DFT results

[PBEsol+DMFT] MnCoPt2Ni2 [P2]: largest lasting moment of a d shell in the paramagnet = 3.560 μB, largest instantaneous moment of a d shell = 3.721 μB
[PBEsol+DMFT] RuPtAl2 [Cmcm]: largest lasting moment of a d shell in the paramagnet = 0.069 μB, largest instantaneous moment of a d shell = 1.355 μB, mass enhancement of the quasiparticles = 1.079
[PBEsol+DMFT] Ag2MnGaSe4 [Aem2]: largest lasting moment of a d shell in the paramagnet = 4.291 μB, largest instantaneous moment of a d shell = 4.358 μB
[PBEsol+DMFT] MnFe3Pd3Ni [Pmm2]: largest lasting moment of a d shell in the paramagnet = 3.791 μB, largest instantaneous moment of a d shell = 3.905 μB
[PBEsol+DMFT] Mn3Fe2Co2 [Fmmm], +1.6% uniaxial strain along [001]: largest lasting moment of a d shell in the paramagnet = 3.368 μB, largest instantaneous moment of a d shell = 3.575 μB
[PBEsol+DMFT] Mn2O3 [R-3]: largest lasting moment of a d shell in the paramagnet = 3.563 μB, largest instantaneous moment of a d shell = 3.747 μB
[PBEsol+DMFT] CrMoMn2Rh12 [I4/mmm]: largest lasting moment of a d shell in the paramagnet = 3.664 μB, largest instantaneous moment of a d shell = 3.825 μB
[PBEsol+DMFT] VMo3 [Fm-3m], 5 GPa: largest lasting moment of a d shell in the paramagnet = 0.080 μB, largest instantaneous moment of a d shell = 1.816 μB, mass enhancement of the quasiparticles = 1.125
[PBEsol+DMFT] Zr2Ti2C3 [C2/m]: largest lasting moment of a d shell in the paramagnet = 0.079 μB, largest instantaneous moment of a d shell = 1.514 μB, mass enhancement of the quasiparticles = 1.068
[PBEsol+DMFT] GeMo2C2Sn [I-4m2]: largest lasting moment of a d shell in the paramagnet = 0.262 μB, largest instantaneous moment of a d shell = 1.801 μB, mass enhancement of the quasiparticles = 1.183
[PBEsol+DMFT] TiTe3 [P4/mmm], constrained to the SnTe3 lattice: largest lasting moment of a d shell in the paramagnet = 1.947 μB, largest instantaneous moment of a d shell = 2.126 μB
[PBEsol+DMFT] ZrTaNi2Si4 [P4mm]: largest lasting moment of a d shell in the paramagnet = 0.131 μB, largest instantaneous moment of a d shell = 0.988 μB, mass enhancement of the quasiparticles = 1.193
[PBEsol+DMFT] CrMnSe4 [C2/m]: largest lasting moment of a d shell in the paramagnet = 3.074 μB, largest instantaneous moment of a d shell = 3.322 μB
[PBEsol+DMFT] TiNb2Mo3 [Cmmm], under biaxial strain of +0.75% in the (010) plane: largest lasting moment of a d shell in the paramagnet = 0.138 μB, largest instantaneous moment of a d shell = 1.769 μB, mass enhancement of the quasiparticles = 1.126
[PBEsol+DMFT] MnPb4S2Te3 [I4mm]: largest lasting moment of a d shell in the paramagnet = 4.805 μB, largest instantaneous moment of a d shell = 4.826 μB
[PBEsol+DMFT] NiZnAs [P4/nmm]: largest lasting moment of a d shell in the paramagnet = 0.059 μB, largest instantaneous moment of a d shell = 0.950 μB, mass enhancement of the quasiparticles = 1.205
[PBEsol+DMFT] PtRh3Al [Imm2]: largest lasting moment of a d shell in the paramagnet = 0.156 μB, largest instantaneous moment of a d shell = 1.298 μB, mass enhancement of the quasiparticles = 1.190
[PBEsol+DMFT] Ru2VO6 [Cmmm]: largest lasting moment of a d shell in the paramagnet = 0.520 μB, largest instantaneous moment of a d shell = 1.633 μB, mass enhancement of the quasiparticles = 1.518
[PBEsol+DMFT] Pb3Nb2ZrO9 [P-3m1]: largest lasting moment of a d shell in the paramagnet = 0.247 μB, largest instantaneous moment of a d shell = 1.476 μB, mass enhancement of the quasiparticles = 1.221
[PBEsol+DMFT] CoSn [P2_1/c]: largest lasting moment of a d shell in the paramagnet = 0.131 μB, largest instantaneous moment of a d shell = 1.359 μB, mass enhancement of the quasiparticles = 1.443
[PBEsol+DMFT] Ti3VAl2N2 [P-3m1]: largest lasting moment of a d shell in the paramagnet = 0.190 μB, largest instantaneous moment of a d shell = 1.856 μB, mass enhancement of the quasiparticles = 1.201
[PBEsol+DMFT] Sc2FeAl4Sn2 [I4/mmm]: largest lasting moment of a d shell in the paramagnet = 0.144 μB, largest instantaneous moment of a d shell = 1.639 μB, mass enhancement of the quasiparticles = 1.117
[PBEsol+DMFT] SrCaPd2CuGe3 [P1], uniaxial strain ε = +1% along [001]: largest lasting moment of a d shell in the paramagnet = 0.025 μB, largest instantaneous moment of a d shell = 0.702 μB, mass enhancement of the quasiparticles = 1.008
[PBEsol+DMFT] Ag2Ni2TeO6 [C2/m]: largest lasting moment of a d shell in the paramagnet = 1.863 μB, largest instantaneous moment of a d shell = 1.904 μB